Relaxed structures from a DFT study of these cases:
- an O vacancy with added N near the interface of SiO2 on GaN(1-100)
- an O vacancy near the interface of SiO2 on GaN(1-100)

They can include metastable forms and reference structures, such as a clean host or a free molecule. Learned potentials proposed many of the starting structures, and made any amorphous part.

A periodic cell (Ga80H4N81O69Si35, charge +4, net moment 1 μB), relaxed in r2SCAN:
269
Lattice="12.7344 0 0 0 10.3688 0 -0.7418 0.9081 25.2844" pbc="T T T"
N 10.899 4.693 0.415
Ga 10.914 2.717 0.571
N 4.597 4.836 0.618
Ga 10.975 7.937 0.628
Ga 1.403 8.046 0.572
N 10.861 9.881 0.645
N 1.466 10.036 0.591
Ga 1.411 2.799 0.677
N 7.727 4.616 0.701
N 1.409 4.749 0.664
Ga 4.596 2.878 0.779
Ga 4.53 8.056 0.772
N 4.621 10.004 0.82
Ga 7.737 2.698 0.919
Ga 7.743 8.03 0.858
N 7.696 9.959 0.896
Ga 12.534 0.239 1.488
Ga 9.361 5.332 1.545
Ga 12.497 5.42 1.464
N 12.517 2.188 1.569
Ga 2.981 5.478 1.583
N 9.367 7.296 1.616
N 12.569 7.374 1.584
Ga 9.371 0.215 1.712
Ga 2.983 0.283 1.682
N 2.994 2.235 1.681
N 9.406 2.152 1.718
Ga 6.175 5.403 1.656
N 2.924 7.421 1.665
N 6.153 7.36 1.681
Ga 6.131 0.271 1.831
N 6.125 2.203 1.825
Ga 12.518 2.829 3.406
N 2.984 4.819 3.435
N 9.359 4.78 3.428
N 12.519 4.792 3.353
Ga 12.548 8.015 3.413
N 12.538 9.978 3.376
Ga 9.376 2.824 3.514
Ga 2.974 2.862 3.496
N 6.16 4.806 3.503
Ga 2.942 8.033 3.49
Ga 6.149 8.011 3.541
Ga 9.365 7.986 3.488
N 9.357 9.934 3.52
N 2.973 9.99 3.499
Ga 6.154 2.856 3.602
N 6.154 9.955 3.609
Ga 1.364 5.436 4.345
Ga 10.975 0.235 4.378
Ga 1.36 0.261 4.372
N 1.366 2.218 4.386
N 10.969 2.19 4.413
Ga 4.552 5.447 4.41
Ga 7.776 5.426 4.399
Ga 10.962 5.421 4.352
N 1.365 7.39 4.419
N 4.542 7.396 4.43
N 7.769 7.375 4.414
N 10.97 7.375 4.384
Ga 7.777 0.242 4.451
Ga 4.54 0.261 4.459
N 4.546 2.214 4.467
N 7.782 2.198 4.453
Ga 10.944 2.849 6.237
Ga 1.37 2.856 6.221
N 1.379 4.812 6.21
N 7.764 4.806 6.25
N 10.95 4.806 6.214
Ga 1.377 8.036 6.249
Ga 10.962 8.027 6.233
N 1.377 9.994 6.223
N 10.956 9.98 6.226
Ga 4.559 2.863 6.28
Ga 7.77 2.853 6.276
N 4.566 4.816 6.259
Ga 4.551 8.037 6.272
Ga 7.764 8.028 6.259
N 4.554 9.987 6.283
N 7.767 9.979 6.276
Ga -0.203 0.261 7.156
Ga 2.954 0.265 7.166
Ga 6.163 0.265 7.161
Ga 9.369 0.261 7.162
N -0.208 2.216 7.166
N 2.959 2.22 7.168
N 6.169 2.222 7.186
N 9.362 2.216 7.193
Ga -0.202 5.447 7.165
Ga 6.167 5.448 7.178
Ga 9.364 5.443 7.163
Ga 2.962 5.454 7.162
N -0.193 7.4 7.206
N 2.96 7.409 7.215
N 6.157 7.399 7.173
N 9.372 7.396 7.159
Ga -0.226 2.874 8.985
Ga 2.97 2.872 8.984
Ga 6.178 2.88 9.011
Ga 9.344 2.868 9.03
N -0.198 4.83 9.027
N 2.971 4.826 9.014
N 6.166 4.831 9.042
N 9.36 4.818 9.009
Ga 6.163 8.041 9.005
Ga 9.374 8.05 8.988
N -0.205 9.994 9
N 2.968 10.007 9.017
N 6.164 9.994 8.99
N 9.357 10.005 8.999
Ga -0.185 8.042 9.052
Ga 2.966 8.054 9.06
N 1.371 2.223 9.88
N 4.577 2.234 9.909
Ga 1.394 5.485 9.948
Ga 4.557 5.464 9.942
N 7.776 7.4 9.882
Ga 1.365 10.633 9.907
Ga 4.588 10.646 9.877
Ga 7.75 10.665 9.891
Ga 10.943 10.65 9.916
N 10.937 2.238 9.951
N 7.744 2.251 9.984
Ga 7.785 5.447 9.959
Ga 10.933 5.454 9.961
N 4.565 7.415 9.983
N 10.954 7.407 9.957
N 1.403 7.432 10.079
Ga 1.356 2.934 11.648
Ga 4.577 2.903 11.71
Ga 7.799 8.08 11.666
N 4.601 9.989 11.732
N 7.729 10.031 11.697
N 10.953 10.004 11.738
Ga 7.727 2.889 11.845
Ga 10.929 2.902 11.779
N 7.808 4.826 11.823
N 10.917 4.845 11.815
N 1.409 4.882 11.803
N 4.542 4.851 11.816
Ga 4.635 8.046 11.809
Ga 10.945 8.053 11.774
N 1.37 9.964 11.782
Ga 1.379 8.034 11.972
Ga 2.991 10.632 12.418
N 2.936 2.21 12.478
N -0.164 2.216 12.623
N 6.269 7.39 12.643
Ga 9.336 10.64 12.616
N 9.344 2.2 12.67
Ga 6.201 5.436 12.703
N 9.332 7.47 12.685
Ga -0.233 10.622 12.715
Ga 6.189 10.621 12.719
N 6.084 2.217 12.809
Ga -0.23 5.441 12.761
Ga 2.973 5.46 12.805
Ga 9.367 5.484 12.862
N -0.243 7.391 12.896
N 3.108 7.49 13.033
H 9.383 2.474 13.656
Si 2.905 2.09 14.199
Si 0.008 2.856 14.245
O 6.034 9.597 14.225
O 9.136 9.837 14.208
H 3.119 0.546 14.31
O -0.103 4.443 14.271
O 6.176 4.517 14.279
Si 6.387 8.036 14.287
Si 9.229 8.243 14.291
O -0.158 9.693 14.281
Si 5.764 2.983 14.4
Si 12.173 8.157 14.501
O 9.609 5.113 14.629
O 4.154 2.883 14.747
Si 3.637 7.613 14.715
O 1.474 2.375 14.802
N 2.638 5.116 14.77
O 7.832 7.664 14.922
O 11.612 2.047 15.043
O 5.172 7.178 14.964
O 10.638 7.858 14.965
O 6.336 2.107 15.599
O 2.846 6.282 15.558
O 3.459 8.964 15.568
O 0.238 7.433 15.695
O 8.288 3.553 16.19
Si 9.49 4.619 16.166
Si 11.42 2.335 16.633
O 10.797 3.814 16.712
Si 7.264 2.53 16.856
O 10.568 1.114 17.222
Si 3.743 9.112 17.216
O 7.945 1.149 17.292
O 0.143 2.361 17.317
O 9.221 5.699 17.338
Si -0.026 7.455 17.316
Si 2.679 6.237 17.397
O 2.587 10.163 17.605
O 3.549 7.545 17.656
O 1.146 6.405 17.774
O 0.211 8.987 17.757
O 11.322 7.002 17.938
O 5.131 9.549 17.919
O 3.305 4.904 17.973
O 6.513 3.186 18.126
Si 9.271 0.986 18.175
Si 9.965 6.4 18.597
Si 1.332 9.789 18.584
O 9.227 9.918 18.837
Si 0.46 2.28 18.903
O 1.726 3.189 19.203
O 8.885 7.442 19.169
O 0.766 0.737 19.29
O 9.363 2.192 19.263
Si 3.093 3.974 19.327
O 4.307 2.949 19.448
Si 5.882 2.628 19.515
Si 5.604 9.883 19.483
O 6.082 1.042 19.596
O 1.947 8.731 19.62
O 11.927 2.827 19.718
Si 8.547 8.857 19.836
O 10.417 5.54 19.916
O 6.92 9.019 19.92
Si 10.54 2.338 20.382
O 4.291 9.71 20.442
O 3.008 4.888 20.646
O 6.547 3.281 20.847
Si 2.987 8.813 20.851
O 10.794 0.864 20.953
O 3.596 7.37 21.108
O 8.179 5.326 21.197
O 5.491 5.642 21.162
Si 9.772 5.033 21.322
O 9.354 9.029 21.258
O 10.07 3.446 21.454
Si 3.928 5.877 21.511
Si 6.743 4.708 21.578
O 12.038 8.982 21.752
Si 10.659 9.862 21.783
O 2.037 9.252 22.067
O 10.345 5.714 22.721
Si 0.565 9.326 22.745
O 3.576 5.711 23.103
O 0.284 10.904 23.103
O 6.718 4.699 23.213
O 10.519 10.371 23.315
O 2.624 0.889 23.839
O 8.205 10.969 23.838
O 5.428 11.03 23.887
O 8.284 6.689 23.973
Si 9.899 6.457 24.091
O 0.581 8.455 24.113
Si 1.089 1.301 24.242
O 5.671 6.902 24.151
Si 9.749 1.005 24.271
Si 6.923 5.894 24.259
Si 4.066 6.615 24.341
O 10.066 2.575 24.353
O 0.8 2.866 24.362
O 10.499 7.903 24.37
Si 6.856 1.149 24.522
Si 4.029 1.288 24.485
O 4.115 2.881 24.536
O 3.464 8.083 24.494
H 7.24 8.665 24.535
O 6.977 2.715 24.652
H 0.698 5.988 24.978

A periodic cell (Ga80H4N81O69Si35, charge +4, net moment 1 μB), relaxed in r2SCAN:
269
Lattice="12.7344 0 0 0 10.3688 0 -0.7418 0.9081 25.2844" pbc="T T T"
N 10.899 4.703 0.411
Ga 10.911 2.728 0.572
N 4.6 4.849 0.626
Ga 10.971 7.947 0.633
Ga 1.403 8.053 0.583
N 10.859 9.889 0.65
N 1.466 10.041 0.593
Ga 1.409 2.805 0.677
N 7.728 4.621 0.7
N 1.408 4.755 0.664
Ga 4.598 2.888 0.778
Ga 4.532 8.071 0.786
N 4.623 10.014 0.822
Ga 7.736 2.704 0.911
Ga 7.741 8.038 0.859
N 7.696 9.967 0.891
Ga 12.531 0.244 1.49
Ga 9.359 5.336 1.543
Ga 12.494 5.423 1.461
N 12.514 2.192 1.568
Ga 2.979 5.481 1.584
N 9.364 7.301 1.617
N 12.567 7.378 1.585
Ga 9.368 0.22 1.715
Ga 2.984 0.29 1.683
N 2.994 2.24 1.677
N 9.403 2.157 1.717
Ga 6.179 5.408 1.661
N 2.923 7.425 1.67
N 6.155 7.366 1.686
Ga 6.133 0.277 1.831
N 6.127 2.209 1.822
N 12.509 4.79 3.348
Ga 12.51 2.827 3.404
N 2.978 4.816 3.433
N 9.35 4.777 3.424
Ga 12.542 8.014 3.415
N 12.53 9.976 3.375
Ga 9.367 2.822 3.513
Ga 2.97 2.86 3.493
N 6.159 4.804 3.503
Ga 2.938 8.032 3.495
Ga 6.147 8.01 3.545
Ga 9.357 7.984 3.49
N 9.349 9.932 3.52
N 2.968 9.988 3.496
Ga 6.152 2.854 3.6
N 6.151 9.953 3.606
Ga 1.356 5.43 4.337
Ga 10.95 5.416 4.345
Ga 10.967 0.229 4.378
Ga 1.353 0.256 4.37
N 1.36 2.211 4.378
N 10.961 2.184 4.409
Ga 4.548 5.442 4.406
Ga 7.77 5.42 4.404
N 1.358 7.383 4.416
N 4.538 7.39 4.428
N 7.764 7.369 4.42
N 10.963 7.37 4.382
Ga 7.769 0.236 4.455
Ga 4.537 0.255 4.457
N 4.543 2.208 4.459
N 7.777 2.193 4.457
Ga 1.361 2.842 6.214
Ga 10.931 2.834 6.233
N 1.365 4.798 6.198
N 4.563 4.801 6.248
N 10.928 4.791 6.201
Ga 1.369 8.025 6.248
Ga 10.949 8.016 6.233
N 1.366 9.98 6.215
N 10.944 9.968 6.223
Ga 4.553 2.848 6.274
Ga 7.759 2.838 6.281
N 7.754 4.793 6.254
Ga 4.543 8.025 6.271
Ga 7.751 8.015 6.266
N 4.546 9.974 6.275
N 7.754 9.966 6.277
Ga 2.957 5.438 7.138
Ga 12.509 5.434 7.135
N 2.95 2.202 7.152
N 6.158 2.205 7.187
N 9.353 2.2 7.198
N 12.514 2.197 7.154
Ga 6.155 5.432 7.181
Ga 9.352 5.427 7.166
N -0.205 7.385 7.202
N 2.95 7.39 7.206
N 6.144 7.383 7.179
N 9.362 7.379 7.161
Ga 2.946 10.616 7.159
Ga 6.148 10.615 7.169
Ga 9.355 10.612 7.161
Ga 12.523 10.611 7.154
Ga -0.241 2.844 8.97
Ga 2.965 2.843 8.967
Ga 9.326 2.842 9.037
Ga 6.159 2.851 9.017
N -0.236 4.801 8.986
N 2.964 4.8 8.982
N 6.153 4.804 9.042
N 9.345 4.792 9.021
Ga -0.197 8.029 9.049
Ga 6.138 8.023 9.017
Ga 9.355 8.027 8.991
N -0.215 9.976 8.996
N 2.959 9.979 8.993
N 6.14 9.974 8.992
N 9.339 9.983 8.996
Ga 2.961 8.035 9.054
N 1.36 2.178 9.846
Ga 1.368 5.478 9.842
N 4.555 2.203 9.907
Ga 4.543 5.443 9.931
Ga 10.919 5.423 9.948
N 7.759 7.375 9.88
Ga 1.379 10.584 9.917
Ga 4.553 10.605 9.909
Ga 7.726 10.636 9.893
Ga 10.929 10.625 9.901
N 7.729 2.225 9.988
N 10.93 2.218 9.962
Ga 7.764 5.424 9.965
N 4.542 7.389 9.998
N 10.943 7.372 9.959
N 1.392 7.414 10.07
Ga 1.355 2.869 11.592
Ga 4.553 2.85 11.708
N 1.338 4.841 11.652
Ga 7.762 8.057 11.666
N 4.543 9.968 11.728
N 7.704 10.004 11.697
N 10.923 9.977 11.72
Ga 10.906 2.849 11.796
N 4.511 4.808 11.803
N 7.79 4.798 11.831
Ga 4.585 8.032 11.847
Ga 10.911 8.034 11.767
N 1.397 9.953 11.766
Ga 7.697 2.856 11.851
N 10.916 4.798 11.863
Ga 1.41 8.036 11.984
N 2.913 2.24 12.536
N -0.166 2.162 12.634
Ga -0.207 5.482 12.59
N 6.24 7.359 12.632
Ga 9.302 10.605 12.614
N 9.323 2.17 12.68
Ga 6.162 5.415 12.704
Ga 2.897 5.454 12.651
N 9.309 7.445 12.678
Ga -0.221 10.52 12.65
Ga 2.986 10.577 12.702
Ga 6.13 10.566 12.712
N 6.058 2.174 12.803
Ga 9.33 5.471 12.875
N -0.25 7.374 12.896
N 3.068 7.362 13.098
H 9.357 2.441 13.666
N 2.059 4.314 14.127
Si 2.782 2.646 14.198
O 0.674 4.273 14.212
O 6.048 9.555 14.225
O 9.136 9.811 14.212
H 3.073 10.399 14.213
Si 0.122 2.563 14.268
O 6.176 4.468 14.26
Si 6.351 7.988 14.29
Si 9.201 8.216 14.291
O -0.247 9.677 14.269
Si 5.779 2.931 14.4
Si 12.139 8.129 14.522
O 9.667 5.099 14.632
O 1.488 1.918 14.843
O 4.193 2.803 14.853
O 5.179 7.08 14.947
Si 3.594 7.446 14.885
O 7.813 7.616 14.906
O 10.604 7.811 14.962
O 11.536 2.312 15.072
O 6.44 2.085 15.567
O 0.198 7.393 15.702
O 3.555 8.869 15.663
O 2.844 6.298 15.756
O 8.328 3.592 16.249
Si 9.473 4.712 16.197
Si 11.421 2.53 16.705
O 10.818 4.005 16.801
Si 7.296 2.537 16.862
O 7.992 1.164 17.304
O 10.606 1.274 17.261
O 0.187 2.541 17.277
O 9.182 5.831 17.321
Si 0.008 7.476 17.341
Si 3.792 9.101 17.284
Si 2.718 6.31 17.417
O 2.648 10.194 17.638
O 0.246 9.035 17.689
O 1.171 6.47 17.849
O 3.564 7.605 17.892
O 5.19 9.594 17.946
O 11.335 7.06 17.962
O 6.508 3.169 18.115
O 3.309 4.971 18.067
Si 9.306 1.028 18.202
Si 1.341 9.85 18.541
Si 9.974 6.458 18.602
O 9.307 9.941 18.827
Si 0.464 2.365 18.877
O 0.722 0.808 19.184
O 8.91 7.486 19.218
O 9.337 2.199 19.328
O 1.706 3.254 19.265
O 4.274 2.895 19.372
Si 3.109 3.989 19.351
Si 5.852 2.637 19.506
Si 5.629 9.899 19.511
O 11.889 2.881 19.647
O 6.089 1.064 19.671
O 1.859 8.851 19.677
Si 8.588 8.915 19.848
O 10.409 5.548 19.895
O 6.969 9.072 19.946
Si 10.556 2.372 20.397
O 4.315 9.656 20.462
O 6.472 3.366 20.822
O 3.105 4.77 20.755
Si 2.968 8.813 20.839
O 10.873 0.913 20.975
O 3.456 7.316 21.039
O 8.187 5.339 21.2
O 5.521 5.778 21.196
Si 9.78 5.061 21.315
O 9.385 9.101 21.269
O 10.105 3.481 21.474
Si 3.937 5.893 21.524
Si 6.729 4.771 21.569
O 12.06 8.993 21.761
Si 10.701 9.905 21.792
O 2.076 9.242 22.116
O 10.351 5.753 22.711
Si 0.59 9.326 22.751
O 3.594 5.751 23.12
O 0.301 10.901 23.108
O 6.708 4.728 23.21
O 10.546 10.399 23.327
O 2.628 0.905 23.845
O 8.212 10.972 23.838
O 5.431 11.038 23.887
O 8.286 6.708 23.978
Si 9.902 6.477 24.088
O 0.587 8.449 24.123
Si 1.093 1.31 24.247
O 5.682 6.939 24.181
Si 9.753 1.018 24.277
Si 6.924 5.914 24.262
O 10.062 2.589 24.356
O 0.791 2.872 24.363
Si 4.076 6.643 24.359
O 10.504 7.922 24.372
Si 6.862 1.158 24.516
Si 4.036 1.3 24.485
O 4.125 2.893 24.537
O 3.465 8.107 24.508
H 7.259 8.689 24.53
O 6.986 2.724 24.642
H 0.698 5.992 24.978

A periodic cell (Ga80H4N81O69Si35, charge +2, net moment 1 μB), relaxed in r2SCAN:
269
Lattice="12.7344 0 0 0 10.3688 0 -0.7418 0.9081 25.2844" pbc="T T T"
N 10.898 4.699 0.421
Ga 10.908 2.728 0.592
N 4.576 4.825 0.637
Ga 10.939 7.934 0.636
Ga 1.394 8.049 0.594
N 10.853 9.889 0.644
N 1.461 10.04 0.603
Ga 1.408 2.799 0.697
N 7.716 4.619 0.712
N 1.4 4.75 0.678
Ga 7.739 8.009 0.695
Ga 4.595 2.873 0.809
Ga 4.547 8.042 0.776
N 4.62 10.001 0.828
Ga 7.732 2.701 0.948
N 7.698 9.973 0.911
Ga 12.52 0.241 1.493
Ga 9.346 5.366 1.547
Ga 12.485 5.429 1.468
N 12.512 2.191 1.584
Ga 2.973 5.482 1.594
N 9.35 7.313 1.626
N 12.553 7.381 1.587
Ga 9.348 0.211 1.718
Ga 2.986 0.279 1.691
N 2.984 2.23 1.698
N 9.407 2.157 1.732
Ga 6.168 5.425 1.655
N 2.921 7.423 1.67
N 6.154 7.366 1.684
Ga 6.147 0.261 1.835
N 6.114 2.202 1.845
Ga 12.515 2.833 3.416
N 2.977 4.818 3.447
N 9.356 4.783 3.431
N 12.513 4.796 3.361
Ga 12.537 8.017 3.418
N 12.532 9.98 3.384
Ga 9.377 2.83 3.519
Ga 2.973 2.862 3.507
N 6.156 4.807 3.508
Ga 2.947 8.032 3.494
Ga 6.159 8.006 3.515
Ga 9.357 7.979 3.457
N 9.357 9.937 3.531
N 2.97 9.989 3.51
Ga 6.153 2.858 3.61
N 6.152 9.954 3.62
Ga 1.359 5.442 4.34
Ga 10.954 5.433 4.345
Ga 7.776 0.24 4.446
Ga 10.967 0.236 4.376
Ga 1.357 0.262 4.368
N 1.361 2.219 4.397
N 10.966 2.193 4.425
Ga 7.774 5.434 4.388
Ga 4.552 5.454 4.404
N 1.361 7.393 4.423
N 4.543 7.398 4.436
N 7.767 7.378 4.423
N 10.963 7.382 4.396
Ga 4.544 0.259 4.456
N 4.541 2.213 4.478
N 7.781 2.199 4.461
Ga 1.37 2.857 6.221
Ga 10.946 2.852 6.237
N 1.377 4.813 6.217
N 7.77 4.807 6.249
N 10.951 4.808 6.218
Ga 1.378 8.039 6.245
Ga 7.768 8.031 6.246
Ga 10.96 8.031 6.225
N 1.375 9.995 6.23
N 10.955 9.985 6.237
Ga 4.561 2.862 6.279
Ga 7.776 2.854 6.271
N 4.566 4.816 6.264
Ga 4.555 8.038 6.263
N 4.554 9.988 6.291
N 7.77 9.982 6.284
Ga -0.204 0.265 7.149
Ga 6.167 0.265 7.15
Ga -0.205 5.454 7.149
Ga 2.962 5.458 7.146
Ga 9.368 5.45 7.148
Ga 2.956 0.266 7.157
Ga 9.368 0.265 7.157
N -0.208 2.219 7.174
N 2.958 2.221 7.174
N 6.172 2.223 7.188
N 9.363 2.221 7.204
Ga 6.176 5.453 7.152
N -0.192 7.404 7.215
N 2.96 7.41 7.222
N 6.158 7.402 7.179
N 9.371 7.402 7.167
Ga -0.225 2.874 8.981
Ga 2.972 2.867 8.978
Ga 6.187 2.877 8.999
Ga 9.349 2.875 9.027
N -0.201 4.831 9.028
N 2.973 4.826 9.02
N 6.189 4.83 9.025
N 9.372 4.824 9.007
Ga 6.17 8.049 8.996
Ga -0.188 8.051 9.043
Ga 9.375 8.06 8.98
N -0.204 10.001 9.007
N 2.968 10.007 9.021
N 6.17 9.998 8.99
N 9.357 10.014 9.01
Ga 2.969 8.057 9.053
N 1.371 2.227 9.886
N 4.584 2.23 9.903
Ga 1.38 5.489 9.915
Ga 4.588 5.471 9.878
Ga 7.801 5.459 9.937
N 7.777 7.411 9.889
Ga 1.368 10.634 9.903
Ga 4.593 10.639 9.868
Ga 7.75 10.673 9.89
Ga 10.944 10.66 9.913
N 10.941 2.248 9.963
N 7.746 2.258 9.992
Ga 10.937 5.467 9.956
N 4.566 7.416 9.995
N 10.955 7.419 9.964
N 1.407 7.429 10.09
Ga 1.358 2.919 11.653
Ga 4.58 2.88 11.695
Ga 7.799 8.102 11.665
N 4.606 9.989 11.725
N 10.95 10.023 11.745
N 7.722 10.052 11.71
Ga 7.726 2.901 11.842
Ga 10.937 2.917 11.78
N 4.597 4.838 11.77
N 7.83 4.838 11.802
N 1.398 4.879 11.818
N 10.929 4.863 11.817
Ga 4.642 8.061 11.82
Ga 10.94 8.074 11.77
N 1.372 9.972 11.783
Ga 1.353 8.053 11.967
Ga 2.999 10.635 12.429
N 2.938 2.215 12.475
Ga 3.016 5.547 12.501
N 6.272 7.408 12.647
Ga 9.333 10.658 12.616
N -0.156 2.231 12.651
N 9.346 2.22 12.675
Ga 6.238 5.468 12.671
N 9.329 7.482 12.689
Ga -0.23 10.632 12.718
Ga 6.174 10.631 12.739
N 6.074 2.239 12.832
Ga -0.245 5.479 12.806
Ga 9.375 5.494 12.853
N -0.254 7.432 12.894
N 3.115 7.4 13.084
H 9.381 2.499 13.659
Si 2.93 2.231 14.206
O 6.297 4.569 14.248
O 6.034 9.597 14.242
O 9.138 9.854 14.212
O 3.204 0.597 14.347
Si -0.007 2.89 14.273
Si 6.375 8.033 14.302
Si 9.226 8.259 14.29
O -0.165 9.717 14.294
Si 5.745 3.085 14.389
N -0.181 4.577 14.435
Si 12.171 8.178 14.515
O 4.11 3.206 14.636
O 9.659 5.058 14.614
O 1.516 2.622 14.806
Si 3.609 7.423 14.844
O 7.835 7.673 14.923
O 5.2 7.143 14.985
O 10.632 7.867 14.965
H 3.288 10.21 15.028
O 11.636 2.009 15.051
O 6.185 2.199 15.643
O 3.505 8.878 15.646
O 2.84 6.25 15.654
O 0.235 7.479 15.712
O 8.171 3.648 16.176
Si 9.463 4.606 16.163
Si 11.398 2.271 16.643
O 10.697 3.71 16.729
Si 7.192 2.59 16.859
O 10.551 1.038 17.216
O 7.937 1.219 17.221
O 0.117 2.327 17.329
O 9.257 5.713 17.319
Si 2.7 6.209 17.319
Si 0.008 7.451 17.337
Si 3.771 9.02 17.323
O 2.621 10.113 17.643
O 1.173 6.414 17.788
O 3.579 7.49 17.796
O 0.223 8.989 17.79
O 3.292 4.869 17.962
O 11.342 7.01 17.954
O 5.162 9.512 17.976
Si 9.228 0.997 18.149
O 6.479 3.198 18.166
Si 9.979 6.413 18.597
Si 1.35 9.772 18.621
O 9.104 9.947 18.829
Si 0.455 2.27 18.916
O 8.888 7.461 19.145
O 9.358 2.211 19.222
O 1.713 3.186 19.202
O 0.787 0.735 19.303
Si 3.077 3.989 19.326
O 4.282 2.947 19.501
Si 5.603 9.868 19.542
O 6.079 1.033 19.602
Si 5.856 2.62 19.554
O 11.917 2.818 19.72
O 1.946 8.724 19.671
O 10.402 5.546 19.916
Si 8.528 8.853 19.855
O 6.903 8.993 19.995
Si 10.518 2.338 20.368
O 4.278 9.723 20.482
O 2.965 4.915 20.636
O 10.76 0.856 20.918
O 6.553 3.254 20.869
Si 2.986 8.805 20.903
O 8.157 5.323 21.176
O 5.453 5.587 21.186
O 3.629 7.377 21.152
O 9.37 9.02 21.247
Si 9.752 5.04 21.327
O 10.043 3.445 21.433
Si 3.896 5.863 21.539
Si 6.733 4.688 21.599
O 12.04 9.003 21.757
Si 10.656 9.873 21.793
O 2.031 9.247 22.106
O 10.345 5.715 22.711
Si 0.554 9.334 22.778
O 3.487 5.688 23.112
O 0.283 10.917 23.114
O 6.739 4.654 23.216
O 10.512 10.406 23.306
O 2.62 0.892 23.849
O 8.207 11.039 23.826
O 5.423 11.063 23.89
O 8.278 6.618 23.955
Si 9.885 6.451 24.097
O 5.619 6.794 24.105
O 0.553 8.462 24.134
Si 9.742 1.034 24.281
Si 1.088 1.306 24.263
Si 6.91 5.861 24.266
O 10.093 2.598 24.362
O 0.796 2.872 24.376
Si 4.029 6.577 24.352
O 10.466 7.907 24.361
Si 4.026 1.298 24.502
O 3.453 8.056 24.503
H 7.028 8.712 24.473
Si 6.856 1.159 24.55
O 4.078 2.893 24.551
O 6.946 2.73 24.682
H 0.691 5.988 24.992
